15R-ZnS
functional: PBE+D3
relative energy E_rel vs. the P63mc (form 1) polymorph: -0.32 meV per atom

6H-SiC, starting from P63mc structure 2
functional: GFN1-xTB (tight binding)
relative energy E_rel vs. the P63mc (form 1) polymorph: -1.78 meV per atom